Calculated properties

formula; symmetry; functional; remark; result
V₂Mn₃Co₃O₁₆; P1; r2SCAN+U; -; "elastic tensor component C11 273 GPa; elastic tensor component C12 79.8 GPa; elastic tensor component C13 76.9 GPa; elastic tensor component C22 280 GPa; elastic tensor component C23 79.4 GPa; elastic tensor component C33 213 GPa"
Pt₆PdGe; Fmmm; DFT (r2SCAN); elastically unstable; "elastic tensor component C11 393 GPa; elastic tensor component C12 195 GPa; elastic tensor component C13 187 GPa; elastic tensor component C22 272 GPa; elastic tensor component C23 238 GPa; elastic tensor component C33 235 GPa"
SnScCuS₄; Imma; DFT (r2SCAN); -; "elastic tensor component C11 129 GPa; elastic tensor component C12 41.0 GPa; elastic tensor component C13 58.7 GPa; elastic tensor component C22 145 GPa; elastic tensor component C23 65.6 GPa; elastic tensor component C33 114 GPa"
ordered TiGe₀.₇₅Si₀.₂₅; P2₁/m; DFT (r2SCAN); -; elastic tensor component C46 3.0 GPa
C₂₄H₂₈Nd₂O₂₆; P1̄; r2SCAN+rVV10; -; "elastic tensor component C45 -11.3 GPa; elastic tensor component C46 -1.0 GPa; elastic tensor component C56 -2.4 GPa"
C₇H₁₂N₂O₂; P1̄; r2SCAN+rVV10; -; "elastic tensor component C11 31.7 GPa; elastic tensor component C12 9.6 GPa; elastic tensor component C13 17.7 GPa; elastic tensor component C22 29.3 GPa; elastic tensor component C23 10.4 GPa; elastic tensor component C33 29.6 GPa"
AlZn₁₄Ag; Amm2; DFT (r2SCAN); -; "elastic tensor component C44 69.1 GPa; elastic tensor component C55 32.7 GPa; elastic tensor component C66 34.4 GPa"
Ti₄MnS₈; C2/m; DFT (r2SCAN); -; "elastic tensor component C11 71.1 GPa; elastic tensor component C12 21.4 GPa; elastic tensor component C13 20.2 GPa; elastic tensor component C22 144 GPa; elastic tensor component C23 28.3 GPa; elastic tensor component C33 147 GPa"
CaNbO2N; Pmc21; DFT (r2SCAN); -; "elastic tensor component C11 329 GPa; elastic tensor component C12 94.0 GPa; elastic tensor component C13 88.2 GPa; elastic tensor component C22 260 GPa; elastic tensor component C23 70.6 GPa; elastic tensor component C33 225 GPa"
Ga₃Pd₅; Pbam; DFT (r2SCAN); -; "elastic tensor component C44 43.1 GPa; elastic tensor component C55 48.2 GPa; elastic tensor component C66 24.6 GPa"
In₃Co₂Hf₃; P6̄2m; DFT (r2SCAN); -; "elastic tensor component C11 209 GPa; elastic tensor component C12 81.7 GPa; elastic tensor component C13 84.1 GPa; elastic tensor component C33 188 GPa; elastic tensor component C44 85.2 GPa"
La6BiTe5; C2/m; r2SCAN+rVV10; -; "elastic tensor component C11 94.7 GPa; elastic tensor component C12 32.5 GPa; elastic tensor component C13 50.4 GPa; elastic tensor component C22 95.2 GPa; elastic tensor component C23 51.2 GPa; elastic tensor component C33 76.1 GPa"
FeMn₃Nb₂; C2; DFT (r2SCAN); -; "elastic tensor component C11 242 GPa; elastic tensor component C12 77.6 GPa; elastic tensor component C13 51.8 GPa; elastic tensor component C22 248 GPa; elastic tensor component C23 66.0 GPa; elastic tensor component C33 260 GPa"
YLaCa₂Se₄; P2/m; r2SCAN+rVV10; -; elastic tensor component C46 21.7 GPa
TiLaN₂; Pmmn; DFT (r2SCAN); -; "elastic tensor component C11 235 GPa; elastic tensor component C12 113 GPa; elastic tensor component C13 98.2 GPa; elastic tensor component C22 375 GPa; elastic tensor component C23 118 GPa; elastic tensor component C33 298 GPa"
Zr₈C₃N₂; C2/m; DFT (r2SCAN); -; "elastic tensor component C44 70.5 GPa; elastic tensor component C55 71.4 GPa; elastic tensor component C66 124 GPa; elastic tensor component C15 13.5 GPa; elastic tensor component C25 -9.4 GPa; elastic tensor component C35 0.6 GPa"